crystal	symmetry	system	method	remark	result
VInSbF6	P3	neutral F vacancy (2-fold site), 27-atom cell	PBEsol+DMFT	-	maximum PM-phase persistent d-shell moment 2.965 μB; largest instantaneous d-electron local moment 3.008 μB
La2Ni2O5 (lanthanum nickel oxide)	C2/c	S replacing O (4-fold site), 1 in 20	PBEsol+DMFT	doubtful: the cells may be in different spin or electronic states, so their differences needn't come from the stated change	maximum PM-phase persistent d-shell moment 1.786 μB; largest instantaneous d-electron local moment 1.860 μB
Ta2Fe3Co	R-3m	neutral Co-on-Fe antisite, 24-atom cell	PBEsol+DMFT	-	maximum PM-phase persistent d-shell moment 0.844 μB; largest instantaneous d-electron local moment 1.990 μB
ZrMoN (zirconium molybdenum nitride)	P4/nmm	(100)-oriented surface, 4.8 Å film	PBEsol+DMFT	-	maximum PM-phase persistent d-shell moment 0.294 μB; largest instantaneous d-electron local moment 1.822 μB; quasiparticle mass enhancement 1.125
L12-ordered Fe3Pt	-	Mg replacing Pt, 1 in 8	PBEsol+DMFT	-	maximum PM-phase persistent d-shell moment 2.270 μB; largest instantaneous d-electron local moment 2.625 μB
CsNiI3 (cesium nickel iodide)	P63/mmc	(10-10)-oriented surface, 20.5 Å film	PBEsol+DMFT	not the ground state	maximum PM-phase persistent d-shell moment 1.884 μB; largest instantaneous d-electron local moment 1.918 μB
Ba3MnGe2O8	P-3m1	-	PBEsol+DMFT	-	maximum PM-phase persistent d-shell moment 4.836 μB; largest instantaneous d-electron local moment 4.853 μB
rhombohedral perovskite LaNiO3	-	-	PBEsol+DMFT	-	maximum PM-phase persistent d-shell moment 0.574 μB; largest instantaneous d-electron local moment 1.355 μB
CrMn2InN	Cmmm	-	PBEsol+DMFT	-	maximum PM-phase persistent d-shell moment 1.994 μB; largest instantaneous d-electron local moment 2.685 μB
Magnéli phase Ti5O9	-	C replacing O (site 8 of 9), 1 in 18	PBEsol+DMFT	-	maximum PM-phase persistent d-shell moment 0.027 μB; largest instantaneous d-electron local moment 1.134 μB
AgCu2PS4	Pmn21	Pd replacing Cu, 1 in 8	PBEsol+DMFT	-	maximum PM-phase persistent d-shell moment 0.027 μB; largest instantaneous d-electron local moment 0.467 μB
CuO2Br	R-3m	-	PBEsol+DMFT	-	maximum PM-phase persistent d-shell moment 0.640 μB; largest instantaneous d-electron local moment 0.970 μB; quasiparticle mass enhancement 2.615
NdCoAsO	P4/nmm	-	PBEsol+DMFT	-	maximum PM-phase persistent d-shell moment 0.308 μB; largest instantaneous d-electron local moment 1.439 μB; quasiparticle mass enhancement 1.562
PdCuBr6 (palladium copper bromide)	C2/m	nanosheet, 1 layer	PBEsol+DMFT	-	maximum PM-phase persistent d-shell moment 0.034 μB; largest instantaneous d-electron local moment 1.000 μB; quasiparticle mass enhancement 1.004
CrZn4 intermetallic	I4/m	-	PBEsol+DMFT	-	maximum PM-phase persistent d-shell moment 3.534 μB; largest instantaneous d-electron local moment 3.721 μB
manganese dioxide	Fd-3m	(001)-oriented surface, 8.0 Å film	PBEsol+DMFT	not the ground state	maximum PM-phase persistent d-shell moment 2.914 μB; largest instantaneous d-electron local moment 3.117 μB
Mg2Ru2Sn intermetallic	P4/mbm	-	PBEsol+DMFT	-	maximum PM-phase persistent d-shell moment 0.209 μB; largest instantaneous d-electron local moment 1.413 μB; quasiparticle mass enhancement 1.282
IrRh2Al8 intermetallic	P1	neutral N at an interstitial site, 33-atom cell	PBEsol+DMFT	-	maximum PM-phase persistent d-shell moment 0.051 μB; largest instantaneous d-electron local moment 1.119 μB
MnFePdNi intermetallic	P3m1	-	PBEsol+DMFT	-	maximum PM-phase persistent d-shell moment 0.867 μB; largest instantaneous d-electron local moment 2.301 μB
RuCo2Cu intermetallic	R3m	-	PBEsol+DMFT	-	maximum PM-phase persistent d-shell moment 1.052 μB; largest instantaneous d-electron local moment 1.712 μB
Ni3CuAl3 intermetallic	R3m	(11-20)-oriented surface, 4.0 Å film	PBEsol+DMFT	-	maximum PM-phase persistent d-shell moment 0.584 μB; largest instantaneous d-electron local moment 1.024 μB; quasiparticle mass enhancement 2.275
ScHfRuCo intermetallic	F-43m	Rh replacing Co, 1 in 8	PBEsol+DMFT	-	maximum PM-phase persistent d-shell moment 0.309 μB; largest instantaneous d-electron local moment 1.460 μB
Zr2TaRh	P4/mmm	-	PBEsol+DMFT	-	maximum PM-phase persistent d-shell moment 0.055 μB; largest instantaneous d-electron local moment 1.218 μB
TiPtSe3Te	P3m1	neutral Se vacancy (site 1 of 3), 24-atom cell	PBEsol+DMFT	-	maximum PM-phase persistent d-shell moment 0.483 μB; largest instantaneous d-electron local moment 1.555 μB